DFT results

| crystal | symmetry | system | functional | result |
|---|---|---|---|---|
| Fe5Ti3O12 | P1 | transition: Curie | r²SCAN+U fit to orders, Monte Carlo | Curie temperature by the fit to orders 270 K |
| CaMgH4 | Cmc21 | - | DFT-r2SCAN | volume 11.2 Å³ per atom |
| tetragonal ZnCsSb2 | P4/nmm, No. 129 | - | r²SCAN+rVV10 | energy of formation -0.34 eV per atom |
| triclinic Mn2BaF8 | P-1, No. 2 | - | r²SCAN+rVV10 | volume 14.4 Å³ per atom |